We ran AK13 on BaAl2O4 (space group P6322) (remark: doubtful) and found that its reciprocal of the direction-averaged inverse hole effective mass is 3.631 m_e.
We ran DFT-r2SCAN on Mg4RhPd2Ag (space group R-3m, #166) (remark: doubtful: two programs disagree under PBEsol) and found that its 193 nm refractive index is 1.016.
When MnCu4S5 (space group I-4, #82) is calculated with DFT-HSE06, the calculated band gap is 0.00 eV.
When Sc3TlO (space group Pm-3m, #221) is calculated with DFT-PBEsol, the atomic volume is 17.0 Å³ per atom.
We ran optB86b-vdW on MnCrB4 (space group P6/mmm) and found that its calculated band gap is 0.00 eV.
When Ru5Ir2Si2Ge2 (space group P3m1) is calculated with PET-OMat-S (machine-learned potential), the Hill shear modulus is 39.34 GPa, the Hill Young's modulus EH is 110.8 GPa, the C11 is 307.2 GPa, the C12 is 219.4 GPa, the C13 is 157.7 GPa and the C33 is 209.1 GPa.
When Ru4IrCoSi2 (space group P-4m2, #115) is calculated with v2-sregTM, the magnetic moment per atom is 0.22 Bohr magnetons per atom.
We ran DFT-PBEsol on NaSb (space group P21/c, #14) and found that its conduction-band effective mass is 0.23 m_e.